First-principles data

ωB97M-V with measured sublimation enthalpies predicts that the reaction Ni(Me-amd)2(g) + 4 O2(g) → Ni(s) + 4 CO2(g) + 4 HCN(g) + 7 H2(g) (Me-amd: N,N'-dimethylacetamidinate) (remark: this method missed its lab check) has a ΔH_rxn(298 K) of -11.61 eV. r²SCAN+rVV10 predicts that As substituting for Se in ordered Mg₀.₅Zn₀.₅Se (No. 115) (an ordered alloy) (remark: the spin is unsure) has an As site-projected magnetic moment inside the PAW augmentation sphere, defect charge 0 of 0.32 μ_B. DFT (r2SCAN) gives a defect pair of F substituting for C and vanadium substituting for Si in 4H-silicon carbide (4H polytype, charge +3, Cs symmetry) a defect bond length d_F-Si (shortest) of 1.830 angstrom and a total spin moment m_spin of 1 μ_B. G0W0@ωB97X-D3(BJ)//ωB97X-D3(BJ) gives gaseous VO(OH)2 (name: dihydroxooxovanadium) (remark: not checked against measurements) an ionisation energy of occupied level 1, counted from the highest, degenerate levels grouped of 9.4 eV, an ionisation energy of occupied level 2, counted from the highest, degenerate levels grouped of 12.3 eV, an ionisation energy of occupied level 3, counted from the highest, degenerate levels grouped of 12.3 eV, an ionisation energy of occupied level 4, counted from the highest, degenerate levels grouped of 12.6 eV, an ionisation energy of occupied level 5, counted from the highest, degenerate levels grouped of 12.7 eV and an ionisation energy of occupied level 6, counted from the highest, degenerate levels grouped of 12.8 eV. hybrid DFT (HSE06) gives Cr on In's site in bixbyite In2O3 (Ia-3) (charge +2, spin 1/2, on the In site with 6 O at a mean 2.19 Å, about C2 symmetry, nucleus: Cr with 6 O at 1.73 to 2.24 Å, part of the defect and with the most spin) (remark: transition-metal guests' couplings missed their lab check; the orbital term is left out, and may be large) a Fermi contact hyperfine coupling of ⁵³Cr of 29.0 MHz and an anisotropic hyperfine constant b of ⁵³Cr (A∥ = a + 2b) of 26.1 MHz. TASK predicts that near-interface N_Si–H complex in SiO₂/Si(001) model 3 (0.8 Å into the amorphous SiO2 from interface 1) (remark: one site in one model; one charge is only metastable; the passivant doesn't stay bonded at the defect; its depth differs with its charge; the same calculation in HSE06 missed its lab check) has an E(+2/+1) − E_V, with E_V of Si of -0.11 eV, an E(+2/0) − E_V, with E_V of Si of -0.95 eV and an E(+1/0) − E_V, with E_V of Si of -1.79 eV. optB88-vdW//rev-vdW-DF2 gives the SiH₃CH₃* → SiH₂CH₃* + H* step on Si-terminated NiSi₂(111) at a CH₃ precoverage of 5.2 nm⁻² (1.15 nm² cell) (remark: not checked against measurements) an energy of reaction with all species adsorbed separately of -0.42 eV. DFT (PBEsol) predicts that the band of the S-H stretch of weakly hydrogen-bonded SH2 bonded to Zn (the 4th highest in wavenumber of 4 such; one mode per cell) on zinc-blende ZnS(110), with one H2S for each top Zn, a third of them split into SH and H (1.2 nm² cell) has a harmonic frequency ω of 2163 cm⁻¹.